Simulation summary

[r2SCAN] rhombohedral LaAlO3 (R-3c, #167), Ni_Al, energetically preferred configuration in each charge state (remark: rough, as the host's stress is far from linear; not checked against measurements): pressure coefficient of the transition level's height above the valence band (+1/0) = 18 meV/GPa, pressure coefficient of the transition level's depth below the conduction band (+1/0) = -24 meV/GPa